We ran HSE06 on r²SCAN geometries on a Ga atom (bonded to 4 O; 3.22 Å from the defect) at interstitial H (charge -1; as a hydroxyl; nearest metals Ga at 2.4 Å, Ga at 2.5 Å, Zn at 2.8 Å, Ga at 2.9 Å and Ga at 3.1 Å) in am-InGaZnO4 (remark: such values missed their lab check; a learned potential made the glass; metals trap two of the electrons, and in HSE06 such forms are almost never as stable as charge +1) and found that its ⁷¹Ga quadrupole coupling C_Q (eQV_zz/h) is 11.0 MHz.